Simulation summary

Ga2AlBSb4 in P3m1 (+2% biaxial strain in the (0001) plane) was studied in MACE-MPA-0 (machine-learned potential) (remark: without LO-TO splitting), where its highest Γ-point phonon frequency equals 444 cm⁻¹. tetragonal KAuO in I4/mmm, tetragonal was studied in DFT-HSE06 (remark: without LO-TO splitting), where its highest Γ-point phonon frequency equals 555 cm⁻¹. Within PET-OMAD-S (machine-learned potential), rhombohedral ordered Cd₀.₇₅Mg₀.₂₅S₀.₅Te₀.₅ in R3m, rhombohedral (remark: without LO-TO splitting) is found to have a highest Γ-point phonon frequency of 356 cm⁻¹. SrCaIr4Ge4 in Cmmm was studied in MACE-MPA-0 (machine-learned potential) (remark: without LO-TO splitting), where its highest Γ-point phonon frequency equals 227 cm⁻¹.